Calculated properties

With DFT-r2SCAN, we obtain for a Ga atom (bonded to 5 O at 1.84 to 2.12 Å) in amorphous Ga-Zn-O with Ga:Zn = 1:2 (undefected host, quenched structure no. 4) (remark: such values missed their lab check; a learned potential made the glass) a ⁷¹Ga quadrupolar coupling constant C_Q of -11.1 MHz and an EFG asymmetry parameter η of 0.64.
Calculations on a Ga atom (bonded to 4 O; 3.76 Å from the defect) at an O vacancy with one H 2.0 Å away (charge -1; as H on metal; the missing O was bonded to 3 In and 1 Ga; the metals nearest to the vacant site are Ga at 1.8 Å, In at 1.8 Å, In at 2.2 Å, In at 2.4 Å and Ga at 3.8 Å) in amorphous In-Ga-Zn oxide (In:Ga:Zn = 3:2:1) with LAK on r²SCAN geometries (remark: such values missed their lab check; a learned potential made the glass; it may ionize in a larger cell; metals trap two of the electrons, and in HSE06 such forms are almost never as stable as charge +1) yield a ⁷¹Ga quadrupolar coupling constant C_Q of -22.4 MHz.
With LAK on r²SCAN geometries, we obtain for a Ga atom (bonded to 4 O; 3.74 Å from the defect) at an O vacancy with one H 2.6 Å away (charge -1; as H on metal; the missing O was bonded to 3 Ga; the metals nearest to the vacant site are Ga at 1.4 Å, Ga at 1.6 Å, Ga at 2.2 Å, Ga at 3.4 Å and Zn at 3.4 Å) in amorphous Ga-Zn-O with Ga:Zn = 2:1 (remark: such values missed their lab check; a learned potential made the glass; metals trap two of the electrons) a ⁷¹Ga quadrupolar coupling constant C_Q of 10.0 MHz.
With HSE06 on r²SCAN geometries, we obtain for a Ga atom (bonded to 4 O at 1.77 to 1.88 Å) in amorphous Ga-Zn-O with Ga:Zn = 5:1 (undefected host, quenched structure no. 3) (remark: such values missed their lab check; a learned potential made the glass) a ⁷¹Ga quadrupolar coupling constant C_Q of -26.2 MHz.
With DFT-r2SCAN, we obtain for a Ga atom (bonded to 4 O; 3.97 Å from the defect) at an O vacancy (charge +2; the missing O was bonded to 2 Ga; nearest metals Ga at 2.5 Å, Ga at 2.9 Å, Ga at 3.2 Å, Ga at 3.4 Å and Ga at 3.6 Å) in amorphous Ga2O3 (remark: such values missed their lab check; a learned potential made the glass; includes a lasting rearrangement of the glass) a ⁷¹Ga quadrupolar coupling constant C_Q of -12.0 MHz and an EFG asymmetry parameter η of 0.85.
Calculations on a Ga atom (bonded to 4 O at 1.83 to 1.86 Å) in amorphous In-Ga-O with In:Ga = 1:5 (undefected host, quenched structure no. 4) with DFT-r2SCAN (remark: such values missed their lab check; a learned potential made the glass; the sign means little, as η is near 1) yield a ⁷¹Ga quadrupolar coupling constant C_Q of 14.7 MHz and an EFG asymmetry parameter η of 0.96.
With DFT-r2SCAN, we obtain for a Ga atom (bonded to 5 O at 1.89 to 1.99 Å) in amorphous In-Ga-Zn oxide (In:Ga:Zn = 2:3:1) (defect-free, quenched sample 3) (remark: such values missed their lab check; a learned potential made the glass) a ⁷¹Ga quadrupolar coupling constant C_Q of 22.8 MHz and an EFG asymmetry parameter η of 0.83.
Calculations on a Ga atom (bonded to 5 O; to 6 O without the defect; 2.30 Å from the defect) at an O vacancy (charge 0; the missing O was bonded to 1 In, 2 Ga and 1 Zn; nearest metals Ga at 1.5 Å, Zn at 1.7 Å, Ga at 2.3 Å, In at 2.3 Å and Ga at 3.5 Å) in amorphous In-Ga-Zn oxide (In:Ga:Zn = 1:4:1) with LAK on r²SCAN geometries (remark: such values missed their lab check; a learned potential made the glass) yield a ⁷¹Ga quadrupolar coupling constant C_Q of 18.8 MHz.
Calculations on a Ga atom (bonded to 6 O; 2.79 Å from the defect) at interstitial H (charge +1; as a hydroxyl; nearest metals In at 2.5 Å, In at 2.6 Å, In at 2.8 Å, Ga at 2.8 Å and In at 3.1 Å) in amorphous In-Ga-O with In:Ga = 2:1 with HSE06 on r²SCAN geometries (remark: such values missed their lab check; a learned potential made the glass) yield a ⁷¹Ga quadrupolar coupling constant C_Q of 8.7 MHz.
Calculations on a Ga atom (bonded to 4 O; 3.30 Å from the defect) at an O vacancy holding two H (charge 0; as two H on metals; the missing O was bonded to 2 Ga and 1 Zn; nearest metals Ga at 1.8 Å, Ga at 2.1 Å, Zn at 2.1 Å, Ga at 3.5 Å and Zn at 3.7 Å) in amorphous Ga-Zn-O with Ga:Zn = 1:1 with LAK on r²SCAN geometries (remark: such values missed their lab check; a learned potential made the glass) yield a ⁷¹Ga quadrupolar coupling constant C_Q of 23.3 MHz.
With DFT-r2SCAN, we obtain for a Ga atom (bonded to 4 O at 1.81 to 1.87 Å) in amorphous In-Ga-O with In:Ga = 1:2 (undefected host, quenched structure no. 7) (remark: such values missed their lab check; a learned potential made the glass) a ⁷¹Ga quadrupolar coupling constant C_Q of -14.9 MHz and an EFG asymmetry parameter η of 0.45.